Crystal & Space group & Method & Remark & Result \\
\hline
Mg2AsPS6 & #146 & r2SCAN+D3(BJ) & - & softest optical mode frequency at q = 0 (negative if unstable) 96.87 cm^-1 \\
BiY2SbSe6 & #6 & r²SCAN & doubtful & mean clamped-ion dielectric constant 10.51; n_∞ (orientational average) 3.241 \\